{"formula": "reduced-density amorphous InGaZnO4 (ρ = 4.75 g cm⁻³)", "case": "O atom (neighbours Ga at 1.85 Å (which has 4 O), Zn at 2.01 Å (3 O), In at 2.06 Å (4 O)), pristine structure from quench run 2, 1 eV line broadening, absolute energy scale set by the measured peak of ZnO", "xc": "r2SCAN with a full core hole", "remark": "such values missed their lab check; a learned potential made the glass", "photon energy at which the O K-edge absorption cross section first reaches 0.25 Mb [eV]": 531.68, "intensity-weighted mean energy of the O K-edge absorption (528–548 eV) [eV]": 538.31, "energy of the 1st of 2 peaks in the oxygen K-edge X-ray absorption spectrum [eV]": 533.0, "hν at the 2nd of 2 O K-edge absorption maxima [eV]": 535.3}